DFT results

With rev-vdW-DF2, we obtain for Al(C2H5)I2(a) → AlI2(a) + C2H5(a), θ-CuAl2(001), Al termination (remark: this method puts whole depositions too far uphill) an energy change of the surface reaction, each species adsorbed on its own of 0.09 eV.